harmonic transition-state theory on RPBE//rev-vdW-DF2 run on surface reaction CH3C(CH2)CH3* → CH3C(CH2)CH2* + H* over η2-CuAl(001) (Al/Cu termination, b < c < a setting) finished: lg(k_fwd/s⁻¹) at 200 °C = 3.2, lg(k_fwd/s⁻¹) at 300 °C = 5.1, lg(k_fwd/s⁻¹) at 400 °C = 6.4, log10 of the reverse reaction rate per site in s⁻¹ at unit coverages and 300 °C = 3.6, log10 of the reactive uptake coefficient per gas-surface collision at T = 300 °C = -10.9
r2SCAN+rVV10 run on mixed H/F-terminated Ge(100)-(2×1), made from the one-H-per-dimer-atom surface by replacing 3.1 H per nm² with F, 1.28 nm² cell (remark: this method missed its lab check on level shifts) finished: vacuum level shift relative to the unmodified surface, referenced to the electrostatic potential deep in the slab = 1.19 eV
PBEsol on HSE06 geometries run on aluminum nitride (AlN), defect pair of Hf at the Al position and a missing Al atom, charge -1, spin 1/2, about C1 symmetry, nucleus: Al with 4 N at 1.87 to 1.89 Å, 1.89 Å from the atom with the most spin finished: local spin population from Voronoi analysis = 0.004 electrons
ωB97M-V//ωB97X-D3(BJ) run on gaseous PMe2(tBu), name: (tert-butyl)dimethylphosphine (remark: not checked against measurements) finished: adiabatic ionization energy = 7.54 eV
r2SCAN+rVV10 run on otherwise unpassivated GaSb(110) surface, reaction C(CH3)3* → H* + CH2C(CH3)2(g) (β-hydride elimination; the group's β H atom goes to a surface Sb atom that is bonded to its site) at two bonded surface atoms (Ga-C(CH3)3 and bare Sb), 1.58 nm² cell finished: ZPE(TS) − ZPE(initial state of the path) = -0.21 eV, zero-point vibrational energy (ZPVE) correction to the reaction energy for forming the separated products = -0.17 eV
r2SCAN meta-GGA run on regular Si-Si bond with added H and OH near the interface of SiO2 on Si0.5Ge0.5(001) strained to Si, 1.6 Å into the Si0.5Ge0.5 from interface 1 (remark: one site in one model; its depth differs with its charge; this method missed its lab check) finished: r(Si-H) at charge 0 = 1.487 Å, harmonic Si-H stretching-mode wavenumber (q = 0) = 2138 1/cm, anharmonic Si–H stretch-mode frequency at charge state 0 = 2051 1/cm, harmonic Si-D stretch wavenumber at charge state 0 = 1538 1/cm, anharmonic Si-D stretching frequency, charge state 0 = 1493 1/cm
ωB97M-V/C-PCM//B3LYP-D4 run on the aqueous cleavage of the Hf-N bond of Hf(NH2)3-NHHf(NH2)3 (a cluster model of a nitrogen-rich nitride of Hf) by HF2⁻, 3 further explicit waters, etchant at 1 mol/L, a path on which the metal first binds the new group (remark: this method missed its lab check; includes the metal's uptake of water; the metal may hold too few waters; forms with a further bridge, which can be much lower, were left out) finished: free energy of the hydrogen-transfer transition state TS2 with respect to the isolated reactants at 25 °C = -369.4 kJ mol⁻¹, G(INT2) − G(separated reactants) at 25 °C (bond intact, new non-aqua ligand on the metal) = -366.1 kJ mol⁻¹, TS3 free energy referenced to the free reactants (Hf-F bond making, 25 °C) = -334.4 kJ mol⁻¹
PBEsol + spin-orbit coupling + Landauer transport run on solute B at the Σ11 (113) [1-10] symmetric tilt boundary of a bcc W bicrystal, interstitial, 1.0 solute atoms per nm² (remark: the same calculation in r2SCAN missed its lab check on pure metals' clean boundaries; may not be converged) finished: increase in resistance-area product over the clean boundary = -0.010 fΩ m², Sharvin-corrected specific resistance = 1.52 fΩ m², average electron reflection coefficient = 54.9 %, ballistic Landauer conductance per unit area = 0.3606 ×10¹⁵ S/m²
r2SCAN with half a core hole run on amorphous indium-gallium oxide (3:1 In:Ga), O atom (neighbours In at 2.12 Å (which has 5 O), In at 2.22 Å (6 O), In at 2.26 Å (6 O), In at 2.26 Å (6 O); 2.33 Å from the defect) at an O vacancy (charge +2; the missing O was bonded to 2 In and 1 Ga; nearest metals Ga at 2.3 Å, In at 2.5 Å, In at 2.5 Å, Ga at 2.6 Å and In at 2.9 Å), 1 eV broadening, energy scale calibrated to ZnO's measured peak (remark: such values missed their lab check; a learned potential made the glass) finished: O K-edge absorption threshold (taken at a cross-section of 0.25 Mb) = 531.51 eV, centre of gravity of the oxygen K-edge X-ray absorption spectrum over 528–548 eV = 538.23 eV, 1st peak energy in O K-XANES (of 2 peaks) = 533.9 eV, O K-edge absorption peak energy (2nd of 2 peaks) = 540.0 eV
rev-vdW-DF2 run on uncovered (10-10) surface of hexagonal wurtzite-type ZnO, ordered monolayer of the phosphonic acid C11H25O4P (R-PO(OH)2 → RPO3H* + H*, R = 11-hydroxyundecyl, H* on a surface anion), 2.98 molecules per nm², 1 per cell (remark: not checked against measurements) finished: grafting energy per molecule from the vapour onto the ungrafted surface (favourable when negative) = -4.02 eV, reaction energy per unit area relative to the uncoated surface and gas-phase molecules (negative = favorable) = -12.0 eV/nm²
harmonic transition-state theory on RPBE//rev-vdW-DF2 run on reaction AlH(CH3)2* → AlH(CH3)* + CH3* on Al-terminated γ-TiAl(110) precovered with 3.7 CH3CH(CH3)O per nm², 1.37 nm² cell (remark: an adsorbed state may be short-lived; the layer rearranges into a higher form than its reference, and a lower one may exist; the search may have missed a lower arrangement of the layer; the barrier may be far too high, as the top wasn't joined to the reactant; no saddle, as the path falls straight to the products; further bonds break past the saddle) finished: lg(k_fwd/s⁻¹) at 200 °C = 2.1, lg(k_fwd/s⁻¹) at 300 °C = 3.9, lg(k_fwd/s⁻¹) at 400 °C = 5.2
rev-vdW-DF2//r2SCAN+rVV10 run on amorphous AlOF, ligand transfer F* + HCOOH → HCOO* + HF, which hands HCOO to a top Al atom (originally bonded to 4 F and 2 O), 1.39 nm² cell (remark: r2SCAN+rVV10 missed its lab check on barriers; a higher saddle may lie on the way; one site of one small amorphous model; other bonds change too; the barrier may be largely the molecule's release from another site; the product has a lower form; the starting site has a lower form) finished: effective activation energy Ea,eff (largest uphill climb from any state to a later one, desorption included) = 3.16 eV
r2SCAN+rVV10 on rev-vdW-DF2 geometries run on (111) face of bare aluminum, ordered monolayer of the thiol C11H22S (R-SH → RS* + ½ H2, R = undec-10-enyl), 3.63 molecules per nm², 1 per cell (remark: this kind of calculation missed its lab check; such changes were mostly too negative; a thicker slab binds a little more weakly) finished: ΔWF upon coating = -0.65 eV
r2SCAN meta-GGA run on CaF2 (Fm-3m), Sr on Ca's site finished: Bader charge on Sr for defect charge state q = 0 = 1.70 e
ωB97X-D3(BJ) run on gas-phase addition pathway from WO2Cl2 + HCOOH to WO(HCOO)(OH)Cl2 finished: molar entropy of the transition structure for elementary step 2 of 2 on the singlet PES relative to the separated reactants (298 K, 1 bar) = -182.5 J/(mol K), ZPE correction to the TS enthalpy relative to the isolated reactants (singlet surface, step 2 of 2) = 2.0 kJ mol⁻¹
r2SCAN meta-GGA run on InAl7N8 (Cm), Li on Al's site, an ordered alloy, on the 2a site with 4 N neighbours at a mean 1.91 Å (remark: this charge state isn't settled) finished: Li–N nearest-neighbour bond length for charge +4 = 1.87 Å, displacement of Li from the lattice site in charge state +4 = 1.17 Å, Li–N nearest-neighbour bond length for charge +3 = 1.82 Å, displacement of Li from the lattice site in charge state +3 = 1.06 Å, Li–N nearest-neighbour bond length for charge +2 = 1.88 Å, displacement of Li from the lattice site in charge state +2 = 0.39 Å